Task: estimate the DFT (PBE) result for Zn3Mg4O7 (space group #160).
Answer: lattice constant a 3.033 Å and lattice constant c 51.91 Å

Q: What does DFT-LDA give for an atomically thin sheet of Sb2S3 (space group #62) (layer number N = 1)?
A: The cleavage energy is 0.48 J/m².

Task: estimate the HSE06 hybrid DFT result for an atomically thin sheet of GeTiO3 (space group #148) (2-layer stack).
Answer: ionization potential 5.89 eV

Task: estimate the DFT (PBEsol) result for the (11-20) surface of Pb2TeS (space group R-3m) (10.9 Å film).
Answer: ionization potential 4.47 eV

Task: estimate the DFT (PBE) result for NiCoSi4 (space group #59).
Answer: density of states within about 0.4 eV of the Fermi level 0.204 states/eV per atom

In experiments on GaGeTe (R-3m), a = 4.05, c = 34.65 Å (rhombohedral).
Task: estimate the r2SCAN+D3(BJ) result for GaGeTe (space group R-3m).
Answer: lattice constant a 4.051 Å and lattice constant c 35.05 Å

Q: What does PW91 give for the (11-20) face of VTaC (space group #156) (7.6 Å thick) (remark: doubtful: it includes the strain energy of another functional's geometry)?
A: The surface energy is 3.27 J/m².

Q: What does DFT (PBE) give for the (010) surface of CuSe2 (space group Pnnm) (12.2 Å film)?
A: The work function is 5.04 eV.